Simulation summary

With r²SCAN, we obtain for Ag₂CdSnSTe₃ [Cm] a shortest S–neighbor distance in the first coordination shell of 2.468 Å and a d_max from S to its first coordination shell of 2.604 Å.